Simulation summary

When Y3Ge4(001)/ZrNi3(10-10) is calculated with r2SCAN+rVV10, the interface separation energy is 3.13 J/m2, the shortest nearest-neighbour distance across the interface is 2.30 Å and the contact potential difference Φ(Y3Ge4) − Φ(ZrNi3) is -0.590 eV.

We ran r2SCAN+rVV10 on FeCo(110)/MgO(100), coincidence cell 2 (remark: this method failed a lab check: work of separation) and found that its interface separation energy is 1.01 J/m2.

We ran r2SCAN+rVV10 on Be(0001)/Cu2HgSiTe4(001) (remark: this method failed a lab check: work of separation) and found that its interface separation energy is 0.736 J/m2.

When F-43m ZnSe(100) on Pca21 Bi2MoO6(100), fit 4 is calculated with r2SCAN+rVV10, the interface separation energy is 0.690 J/m2, the shortest nearest-neighbour distance across the interface is 1.98 Å and the interfacial dipole is 0.146 eV.